Calculations on Cs2Pm2PaSe6 [C2/m] with r2SCAN+rVV10 yield an n-type DOS effective mass of 1.1 m_e, an effective density of states at the conduction band edge at 300 K of 3e+19 cm^-3, a spacing of the two lowest conduction bands in the spin channel of the CBM of 0.03 eV, a separation between the spin-up and spin-down conduction band minima of 0.08 eV, a density of states effective mass of holes of 12 m_e and an effective density of states in the valence band at 300 K of 1e+21 cm^-3.
With r2SCAN+rVV10, we obtain for C14H18Cl4MoN2 [C2/m, monoclinic] an n-type DOS effective mass of 4.4 m_e, an effective density of states at the conduction band edge at 300 K of 2.3e+20 cm^-3, a spacing of the two lowest conduction bands in the spin channel of the CBM of 2.27 eV, a separation between the spin-up and spin-down conduction band minima of 0.82 eV, a mh of 5.9 m_e and a density of states effective mass of holes of 5.6 m_e.
With r2SCAN+rVV10, we obtain for ordered Sr3As1.5P0.5 [P2_1/c, monoclinic] an n-type DOS effective mass of 0.20 m_e, an effective density of states at the conduction band edge at 300 K of 2.3e+18 cm^-3, an energy separation to the next conduction band of 0.49 eV, a mh of 2.4 m_e, a density of states effective mass of holes of 3.6 m_e and an effective density of states in the valence band at 300 K of 1.7e+20 cm^-3.
With r²SCAN, we obtain for NaAs [P2_12_12_1, orthorhombic] an n-type DOS effective mass of 0.43 m_e, an effective density of states at the conduction band edge at 300 K of 7.1e+18 cm^-3, an energy separation to the next conduction band of 0.37 eV, a mh of 0.84 m_e, a density of states effective mass of holes of 1.2 m_e and an effective density of states in the valence band at 300 K of 3.5e+19 cm^-3.